Computed values

r2SCAN run on InGaZnO4 in a low-density amorphous state at 4.75 g/cm³, O atom (bonded to 1 Ga and 3 Zn at 1.86 to 2.05 Å), pristine structure from quench run 2 (remark: such values missed their lab check; a learned potential made the glass) finished: C_Q(¹⁷O) = 1.70 MHz, electric-field-gradient (EFG) asymmetry η = 0.49
r2SCAN run on Σ37 (743)[-111] symmetric tilt grain boundary in diamond-cubic Si (remark: not checked against measurements) finished: perfect-crystal cleavage energy for the planes of the boundary = 3.28 J m-2
ωB97M-V//r²SCAN+rVV10 run on methyl-functionalized amorphous SiO2 (model of SiOCH) with 2.8 Si-CH3/nm² and 1.4 OH/nm², dichlorodimethylsilane adsorbed, cell footprint 1.45 nm² (remark: not checked against measurements; one patch of a glass that a learned potential made; the slab may have a lower form) finished: adsorption energy of the intact molecule, negative when bound = -0.64 eV
PBE0-D3(BJ)//ωB97X-D3(BJ) run on the gas-phase dissociation Ge(OEt) → Ge + OEt (remark: not checked against measurements; an atom's spin-orbit lowering may be too small; a structure keeps a stray imaginary mode) finished: bond dissociation energy at 0 K = 3.53 eV
r²SCAN + T-matrix and Boltzmann transport run on 3C-SiC (space group F-43m), Ge on C's site, charge +2, 2 unpaired electrons, no free-carrier scattering, 1e20 defects/cm³ (remark: this method missed its lab check on dopants that give free carriers; the defect's scattering is probably a little low; leaves out scattering by the defect's spin or reorientation; rough, as its electronic state depends on the k-points) finished: average phonon-defect scattering rate at 2 THz due to force-constant changes only = 0.30 ns⁻¹, average phonon-defect scattering rate at 3 THz due to force-constant changes only = 1.7 ns⁻¹, average phonon-defect scattering rate at 4 THz due to force-constant changes only = 6.6 ns⁻¹, average phonon-defect scattering rate at 6 THz due to force-constant changes only = 65 ns⁻¹, average phonon-defect scattering rate at 8 THz due to force-constant changes only = 240 ns⁻¹, average phonon-defect scattering rate at 12 THz due to force-constant changes only = 110 ns⁻¹
PBEsol run on C at the coincidence interface of Rh(111) with TiN(001), one solute atom per 1.00 nm², matched at 16:11 surface cells, rotated by 4.3°, TiN strained by 2.4% and -0.8% (remark: the same calculation in r2SCAN missed its lab check; an idealized interface, with no sites tried inside the TiN) finished: effect of solute on work of separation, per solute atom, Rice-Wang (positive = cohesion-enhancing, negative = embrittling), Rh-side fracture surface carrying the solute = 0.00 eV
HSE06 run on monoclinic hafnium oxide (space group P2_1/c, #14), F-N pair (F(O)–N(i)), charge +1, spin 1/2, on the O site with 3 Hf at a mean 2.08 Å, about C1 symmetry, nucleus: Hf with 7 O at 2.07 to 2.29 Å and 1 N at 2.27 Å, 2.27 Å from the atom with the most spin (remark: this charge is never the stable one) finished: Voronoi atomic spin population ρ = -0.007 electrons, integrated d spin density inside the atomic PAW sphere = -0.007 electrons
optB88-vdW//rev-vdW-DF2 run on dissociation step *MoO(OH)I2 → *MoOI2 + *OH on the (111) facet of Mo (remark: this method puts whole depositions too far uphill; a bond is so stretched that an adsorbate may be little more than its pieces) finished: energy of reaction with all species adsorbed separately = 0.09 eV